First-principles data

[r²SCAN+rVV10] single K atom on free-standing ML h-BN with an B-rich 5-7 tilt grain boundary (B-B bonds, misorientation 21.8°), as adsorbed, bottom-side approach: QTAIM charge of K = 0.86 e, Hirshfeld spin moment of K = 0.08 μ_B, total spin magnetic moment = 1 μ_B, minimum K–B separation = 2.77 Å
[r²SCAN] excess K atom in non-crystalline MgSiO₃, net charge +1, mean of per-cell minimum-energy sites (remark: a learned potential made the glass): QTAIM charge of K = 0.86 e, total spin magnetic moment = 0 μ_B
[r²SCAN] single K atom inserted into an amorphous SiCN:H network with 21 at.% H, charge q = 0, average of all cells (remark: the glass is a bond-switching model; charge or spin leaves the guest in some cells; the guest binds to a flaw of the glass in some cells): Bader atomic charge of K at the migration starting point = 0.84 e, N↑ − N↓ in the initial state of migration = 1 μ_B, closest-atom distance from K at the starting site for migration = 2.61 Å, network deformation energy of the glass in the initial configuration of the diffusion hop = 0.67 eV
[r²SCAN] one additional K atom in an sp²-bonded amorphous BN network, charge q = +1, average of all cells (remark: the glass is a bond-switching model; a saddle is unconfirmed): Bader charge of K at the migration saddle point = 0.79 e, total magnetisation at the diffusion saddle point = 0 μ_B, d_min(K–X), X = any atom, migration saddle point = 2.40 Å, elastic strain energy of the glass network at the migration transition state = -1.52 eV
[r²SCAN+rVV10] K adatom on free-standing 1L 1H-WS₂ with one top-face S atom exchanged for O, adsorption from the upper side, relaxed: QTAIM charge of K = 0.92 e, minimum K–O separation = 2.49 Å, minimum K–W separation = 3.81 Å